{"compound": "C10HgMn2O10", "space_group": "P-1, triclinic", "system": "at p = 1.5 GPa", "method": "rVV10", "hole eff. mass (directional harmonic avg.) [m_e]": 3.487}